Simulation summary

Task: estimate the PET-MAD-S 1.6 (machine-learned potential) result for orthorhombic MoW₂Al (Imm2).
Answer: enthalpy of formation -0.02 eV atom⁻¹

Q: What does r²SCAN give for orthorhombic Sc₃CoC₄ (Immm)?
A: The enthalpy of formation is -0.60 eV atom⁻¹.